- ordered Cs0.5K0.5Cl in P4/mmm, No. 123: PET-MAD-S 1.6 (machine-learned potential) (remark: doubtful: the cell and its end members may not have kept one structure) energy of mixing ΔE_mix (reference states: CsCl and KCl, both in space group Pm-3m) 43.39 meV/atom